Simulation summary

Task: estimate the PBEsol result for VWMoPd (I4mm).
Answer: enthalpy of formation -0.1 eV per atom

Q: What does PBEsol give for Ag1 K1 O2 (Cmcm, orthorhombic)?
A: The enthalpy of formation is -0.8 eV per atom.

Q: What does HSE06 give for MgRh2Ni (I-4m2) (remark: doubtful: it includes the strain energy of another functional's geometry)?
A: The enthalpy of formation is -0.2 eV per atom.

Q: What does LDA give for N7 Ti6 Zr1 (I4/mmm, tetragonal) (remark: doubtful: it includes the strain energy of another functional's geometry)?
A: The enthalpy of formation is -2.1 eV per atom.